Computed values

Ru at the Σ11 (332)[1-10] symmetric tilt grain boundary in bcc Mo, substituting for Mo, 1.07 solute atoms per nm² by PBEsol + Landauer transport (remark: the same calculation in r2SCAN missed its lab check on pure metals' clean boundaries; may not be converged) => solute-induced increase in specific grain boundary resistance -0.040 fΩ m², ASR (area-specific resistance) 0.846 fΩ m², mean reflection coefficient for electrons 51.3 %, areal Landauer conductance 0.6069 ×10¹⁵ S/m²